| Formula | Symmetry | System | Functional | Remark | Result |
|---|---|---|---|---|---|
| NiRuS4 | P2_1/c, no. 14 | copper interstitial (Cu(i)) | DFT (r2SCAN) | with the framework broken | Eb of one added Cu atom -2.34 eV |
| Sc3HfN4 | Cmmm | interstitial Cu | DFT (r2SCAN) | - | Eb of one added Cu atom -6.15 eV; relaxation volume of one Cu interstitial 14.0 Å^3; change in the cell's net magnetic moment due to a single copper interstitial 0.00 μ_B |
| ScWN3 | R3c, no. 161 | copper interstitial (Cu(i)) | DFT (r2SCAN) | may include the filling of a band | Eb of one added Cu atom -2.57 eV |